First-principles data

RPBE//rev-vdW-DF2 predicts that the surface reaction MoO2_ads → MoO_ads + O_ads on Mo(110) with 10.7 × 10¹⁴ cm⁻² of preadsorbed O (1.12 nm² cell) (remark: the layer rearranges into a higher form than its reference, and a lower one may exist; an adsorbed state may be short-lived; the layer has a lower arrangement that the search missed; the barrier may be too high, as the path starts above the reactants' lowest state; the saddle has no imaginary mode on a rigid slab; the barrier may be too low, as DFT didn't follow the whole path) has an activation barrier for the back reaction starting from separately adsorbed products of 1.81 eV. optB88-vdW//rev-vdW-DF2 gives the reaction HCOOH* → CHOH* + O* on Ru(0001) precovered with 1.3 PhEt per nm² (1.59 nm² cell, PhEt: ethylbenzene) (remark: the same calculation in rev-vdW-DF2 missed its lab check on clean surfaces' barriers; an adsorbed state may be short-lived) an activation barrier for the back reaction starting from separately adsorbed products of 1.03 eV. rev-vdW-DF2 predicts that dissociation of adsorbed O2 into 2 adsorbed O atoms on Rh(211) at an O precoverage of 16.9 nm⁻² (1.07 nm² cell) (remark: this method missed its lab check on clean surfaces' barriers; the surface itself rearranges; an adsorbed state may be short-lived; the layer has a lower arrangement that the search missed; may include a further rebuilding of the surface; the layer is metastable; the products may have a lower form, or attract) has an activation barrier for the back reaction starting from separately adsorbed products of 0.81 eV.